First-principles data

underdense amorphous InGaZnO₄ of density 4.75 g/cm³, O atom (bonded to 1 Ga and 2 Zn at 1.81 to 1.91 Å), defect-free quenched configuration #7 | r2SCAN with semicore states (remark: such values missed their lab check; a learned potential made the glass) | C_Q (e²qQ/h) of ¹⁷O: 5.60 MHz